Computed values

crystal  symmetry  system  functional  remark  result
reaction Al(iPr-amd)I* → Al(iPr-amd)* + I* on Al-terminated NiAl(100)  -  iPr-amd: N,N'-diisopropylacetamidinate  rev-vdW-DF2  this method puts whole depositions too far uphill  ΔE of reaction with adsorbates at infinite separation -0.23 eV
monoclinic ZrO2  P21/c  As on Zr's site, charge -1  HSE  -  radial distance R of the 2 nearest O atoms from As 1.82 Å; longitudinal force constant Φ_L(As–O) for the 2 O atoms nearest to As 11.4 eV/Å²